Calculated properties

Cs4Cu4Te3Se (Cm, #8), -4.5% uniaxial strain along [100], other dimensions held
functional: evGW@r²SCAN
theoretical smallest direct gap: 2.267 eV

VNb3C2N2 (P3m1, #156)
functional: WC
density of states within about 0.2 eV of the Fermi level: 0.603 states/eV per atom

TiPdGeSi (Pmn21)
functional: DFT (PBEsol)
elastic Debye temperature: 375.0 K

NiCo (Pm-3m, #221)
functional: hybrid DFT (HSE06)
theoretical band gap: 0.00 eV

BiSb3SeTe5 (R3m, #160)
functional: r²SCAN+D3(BJ)-ATM
hole mass (harmonic mean over directions): 0.137 m_e

ordered Si0.5Ge0.125Sn0.375 (Pmm2, #25), +1.6% biaxial strain in the (010) plane, other dimensions held
functional: DFT (r2SCAN)
lowest optical phonon at the zone centre (negative if imaginary): 70.43 cm⁻¹

ZnInCd3 (Cm, #8)
functional: DFT (r2SCAN)
lowest optical phonon at the zone centre (negative if imaginary): 44.69 cm⁻¹

Ta2Nb2W4BC3 (Cm, #8)
functional: PET-OMat-S (machine-learned potential)
energy of formation: -0.34 eV per atom

Sr2GeO4 (strontium orthogermanate) (P2_1/m, #11)
functional: DFT (r2SCAN)
mean distance from the O site to its first shell of neighbours: 1.762 Å

Ag2CuSnS4 (I-4, #82)
functional: HSE12s
theoretical band gap: 0.00 eV

Pd4Ni (Fmmm)
functional: DFT (r2SCAN)
net moment: 0.45 μB per atom

BaGaAlSe4 (P4/nbm, #125), +1.5% biaxial strain in the (001) plane
functional: rVV10
theoretical band gap: 1.73 eV

HfTeH2 (R3m, #160)
functional: DFT (PBEsol)
remark: doubtful: the gap is so narrow that the bands may be inverted
hole mass (harmonic mean over directions): 0.246 m_e

SnGe2 (C2/m, #12)
functional: DFT (PBEsol)
density of states within about 0.4 eV of the Fermi level: 0.114 states/eV per atom

Ag2B (Fm-3m)
functional: DFT (r2SCAN)
lattice constant a: 5.596 Å
density: 8.587 g/cm³
mean distance to the nearest neighbour: 2.423 Å
mean distance from B to its 8 nearest neighbours: 2.423 Å

TiRu2RhAl2 (Cmmm, #65), +1.2% uniaxial strain along [010]
functional: MACE-MPA-0 (machine-learned potential)
volume: 14.0 Å³ per atom

ordered MgS0.8Te0.2 (I-4m2, #119), +2.25% biaxial strain in the (001) plane
functional: DFT (PBEsol)
remark: without LO-TO splitting
top optical phonon: 362 cm⁻¹

RuRhPt4Al6 (I4/mmm, #139)
functional: DFT (r2SCAN)
lattice constant a: 4.180 Å
lattice constant c: 19.30 Å
density: 11.29 g/cm³
mean distance to the nearest neighbour: 2.574 Å

Sr3Ca3Pt3Ag2Au (C2), +2.4% biaxial strain in the (100) plane, other dimensions held
functional: DFT (r2SCAN)
remark: without LO-TO splitting
top optical phonon: 170 cm⁻¹

LuPtGe3 (I4mm)
functional: DFT (PBEsol)
remark: without LO-TO splitting
top optical phonon: 268 cm⁻¹

CuAuCdGeTe4 (I-4, #82)
functional: optB88-vdW
volume: 31.8 Å³ per atom

Nb4Rh4Bi3Sb (P-43m, #215)
functional: DFT (PBEsol)
bulk modulus: 151 GPa

KAgZn3S4 (Cm, #8)
functional: SOGGA
remark: doubtful: it includes the strain energy of another functional's geometry
energy of formation: -0.66 eV per atom

HfNbMo2N4 (P2/m, #10)
functional: DFT (PBEsol)
mean distance from the Nb site to its 6 nearest neighbours: 2.211 Å